Calculated properties

In2Hf in No. 123 was studied in r²SCAN+D3(BJ), where its ρλ perpendicular to the c-axis equals 10.21 10⁻¹⁶ Ω m² and its c-axis resistivity–mean free path product equals 14.87 10⁻¹⁶ Ω m².